[HSEsol] orthorhombic Ti2NbPd (Cmmm): calculated band gap = 0.0 eV